First-principles data

| Compound | Symmetry | Method | AFQMC correction to the cohesive energy [eV atom⁻¹] |
|---|---|---|---|
| BaCdPF | P4/nmm | AFQMC on cohesion (against r2SCAN) | -0.05 |